{"formula": "SbI2", "sg": "C2/m", "xc": "PET-OMAD-S+D3(BJ) (machine-learned potential)", "bulk modulus B_0 [GPa]": 22}
{"formula": "ordered In0.8Ga0.2Sb", "sg": "I-4, No. 82", "xc": "PBEsol", "bulk modulus B_0 [GPa]": 44}
{"formula": "Mg3BeS2Te2", "sg": "R3m, No. 160", "xc": "SG4", "bulk modulus B_0 [GPa]": 51}
{"formula": "InPd2", "sg": "C2/m, No. 12", "xc": "PBEsol", "bulk modulus B_0 [GPa]": 157}
{"formula": "Ga2Ni4GdLa", "sg": "P-6m2, No. 187", "xc": "r2SCAN", "bulk modulus B_0 [GPa]": 94}
{"formula": "WNb3C2N2", "sg": "P3m1, No. 156", "xc": "PET-OMat-S (machine-learned potential)", "bulk modulus B_0 [GPa]": 315}
{"formula": "As2Sb2Te3", "sg": "R-3m, No. 166", "xc": "r²SCAN+rVV10", "bulk modulus B_0 [GPa]": 42}
{"formula": "Au5Os4", "sg": "I4/mmm, No. 139", "xc": "PET-OMat-S (machine-learned potential)", "bulk modulus B_0 [GPa]": 203}
{"formula": "Pd2PtAl5", "sg": "I4/mmm, No. 139", "case": "with the lattice vectors of Al5PtNi2", "xc": "EAM (force field)", "bulk modulus B_0 [GPa]": 174}
{"formula": "TiO2", "sg": "Fd-3m", "experimental value": "TiO2 (rutile, P42/mnm): bulk modulus 210.6 GPa (298 K, Reuss value from single-crystal elastic constants)", "xc": "r2SCAN", "bulk modulus B_0 [GPa]": 99}
{"formula": "PdTa3", "sg": "Pm-3n, No. 223", "xc": "SevenNet-0 (machine-learned potential)", "bulk modulus B_0 [GPa]": 200}
{"formula": "ReLi2Cl6", "sg": "P-31m, No. 162", "case": "with the lattice vectors of Li2ReBr6", "xc": "LDA", "bulk modulus B_0 [GPa]": 4}